* w-AlN, Li–Si defect pair (Li_Al–Si_Al), charge-state-specific ground-state geometry: DD-r2SCAN (remark: not checked against measurements) minimum principal component of the elastic dipole tensor, charge state -1, Fermi level at the valence band maximum (positive for expansion) -7.9 eV, intermediate principal value of the force dipole tensor (elastic dipole, positive for dilation of the crystal) in the -1 charge state, E_F at the valence band top 2.7 eV, largest principal elastic dipole component, q = -1, Fermi level referenced to and set at the VBM (positive sign for lattice dilation) 4.6 eV
* α-quartz SiO2 (P3221), Ge on Si's site next to interstitial Cu, in its lowest form at each charge: HSE06 (remark: not checked against measurements) minimum principal component of the elastic dipole tensor, charge state +1, Fermi level at the valence band maximum (positive for expansion) 1.0 eV, intermediate principal value of the force dipole tensor (elastic dipole, positive for dilation of the crystal) in the +1 charge state, E_F at the valence band top 1.6 eV, largest principal elastic dipole component, q = +1, Fermi level referenced to and set at the VBM (positive sign for lattice dilation) 3.9 eV
* ferroelectric orthorhombic HfO2, Sr–H defect pair (Sr_Hf–H_i), charge-state-specific ground-state geometry: r2SCAN (remark: not checked against measurements) minimum principal component of the elastic dipole tensor, charge state -3, Fermi level at the valence band maximum (positive for expansion) 15.2 eV, intermediate principal value of the force dipole tensor (elastic dipole, positive for dilation of the crystal) in the -3 charge state, E_F at the valence band top 22.4 eV, largest principal elastic dipole component, q = -3, Fermi level referenced to and set at the VBM (positive sign for lattice dilation) 36.2 eV
* rhombohedral perovskite AlLaO3, Mn on the Al site (Mn_Al), charge-state-specific ground-state geometry: DD-r2SCAN (remark: rough, as the host's stress is far from linear; the supercell may bias an open shell's anisotropy; not checked against measurements) minimum principal component of the elastic dipole tensor, charge state -1, Fermi level at the valence band maximum (positive for expansion) 16.0 eV, intermediate principal value of the force dipole tensor (elastic dipole, positive for dilation of the crystal) in the -1 charge state, E_F at the valence band top 18.6 eV, largest principal elastic dipole component, q = -1, Fermi level referenced to and set at the VBM (positive sign for lattice dilation) 18.6 eV